| crystal | space group | system | functional | remark | result |
|---|---|---|---|---|---|
| zinc-blende ZnTe | - | uniaxial [001] strain of +1.2% | bond-order (force field) | - | strain energy 0.513 meV/atom; σ (uniaxial, tension positive) 0.505 GPa |
| InGa2AlSb4 | Amm2 | - | MS-B86bl | doubtful: the gap is so narrow that the bands may be crossed or inverted | calculated lowest direct band-gap energy E_dir 0.069 eV |
| rhombohedral ordered PbS0.4Se0.4Te0.2 | No. 160 | uniaxial [0001] strain of -2% | r2SCAN+rVV10 | - | strain energy 1.695 meV/atom; σ (uniaxial, tension positive) -0.921 GPa |
| Ag2Zr2Zn | I4/mmm | - | HSE06 | doubtful: it includes the strain energy of another functional's geometry | enthalpy of formation -0.08 eV/atom |
| tetragonal ZrGeO4 | No. 88 | -1.6% equibiaxial strain in (100) | DD-RSH-CAM | - | calculated energy gap 7.26 eV |
| monoclinic Ag2PbO2 | No. 15 | -2.4% equibiaxial strain in (010) | r2SCAN | - | distance from silver to the furthest atom in its first coordination sphere 2.095 Å; out-of-plane strain ε_⊥ for the (010) orientation 3.638 % |
| Ge3CO8 | C2 | - | r2SCAN | doubtful | direction-averaged hole mass m_h (harmonic mean) 5.165 m₀ |
| Pb2ZrTaO6 | R3m | - | r2SCAN | - | density 9.317 g cm⁻³; ⟨d_NN⟩ 2.145 Å; lattice parameter a 5.817 Å; unit cell dimension c 14.28 Å; mean bond length between the Ta site and its 6 nearest neighbours 2.008 Å |
| monoclinic ordered GaP0.25Sb0.75 | No. 8 | (001) biaxial strain, ε_∥ = -2.4%, ε_⊥ = 0 | r2SCAN | without LO-TO splitting | highest phonon wavenumber at q = 0 (without LO–TO splitting) 343 cm-1 |
| cubic Sc4Cu3Ag | No. 229 | - | WC | - | average DOS within approximately ±0.4 eV of the Fermi level 0.872 states/eV per atom |
| CoNiP | P4/nmm | - | PBEsol | - | calculated energy gap 0.00 eV |
| tetragonal In2SnPb | No. 119 | uniaxial [010] strain of +2% | SOGGA | - | cell volume per atom 26.7 Å3/atom |
| trigonal ZrNb2Se4Te2 | No. 156 | - | rVV10 | - | calculated energy gap 0.00 eV |
| Al4PAs3 | R3m | +1% biaxial strain in the (0001) plane | GFN1-xTB (tight binding) | - | strain energy 1.792 meV/atom; mean in-plane stress σ_∥ (positive = tensile) 1.315 GPa |
| tetragonal TiNb5Sb2 | No. 115 | - | HSEsol | - | cell volume per atom 17.6 Å3/atom |
| hexagonal MgSn5 | No. 189 | - | PBEsol | - | cell volume per atom 25.3 Å3/atom |